Within PBE, PbAl2O4 (Cm) is found to have a calculated Eg (direct) of 3.60 eV.
AlF3 (P6322) was studied in HSE06, where its calculated Eg (direct) equals 10.45 eV, its crystallographic density Dx equals 3.54 g/cm^3 and its signed distance to the hull of all other phases (positive above) equals 69 meV atom⁻¹. In experiments on AlF3 (R-3c), the band gap is 11.0 eV (approximate value). In experiments on AlF3 (trigonal, R-3c), the density is 3.1 g/cm³.
LiGaGeS4 (I-4) was studied in HSEsol, where its calculated Eg (direct) equals 4.07 eV, its crystallographic density Dx equals 3.09 g/cm^3 and its signed distance to the hull of all other phases (positive above) equals 5 meV atom⁻¹.
Within r2SCAN, Gd2Os2O11 (I4/mmm) is found to have a calculated Eg (direct) of 0.30 eV.
Within HSE06, Rb2PdI2Br4 (I4/mmm) is found to have a calculated Eg (direct) of 1.32 eV.
Ca3Al2P4 (C2/c) was studied in HSE06, where its calculated Eg (direct) equals 1.93 eV.
Within HSE06, PrZn3As3 (P6_3/mmc) (remark: 4f levels left out) is found to have a calculated Eg (direct) of 1.17 eV.
Within r²SCAN+U, BeFe(BF4)F3 (P1) is found to have a calculated Eg (direct) of 3.53 eV.
RuBr2Cl6 (P-1) was studied in optB86b-vdW, where its calculated Eg (direct) equals 0.42 eV.
Tl2HgSe4 (Cmc2_1) was studied in HSE06, where its calculated Eg (direct) equals 0.73 eV.
Within HSE06, rock-salt NaH is found to have a calculated Eg (direct) of 5.81 eV.
Be2PdS3 (P-4m2) was studied in HSE06, where its calculated Eg (direct) equals 1.43 eV.